DFT results

formula & space group & theory & remark & result \\
\hline
TiCoAl & P-62m & DFT (r2SCAN) & - & density of states within about 0.2 eV of the Fermi level 0.527 states/eV per atom; spin polarisation near the Fermi level 5.74 %; largest spin moment on one atom 0.533 μB \\
CaCrBr6 & R-3 & HSE12s & doubtful: the run may have ended in a false, metastable or unconverged electronic or spin state & density of states within about 0.2 eV of the Fermi level 0.475 states/eV per atom; spin polarisation near the Fermi level 99.52 %; elastic constant C44 -13.28 GPa \\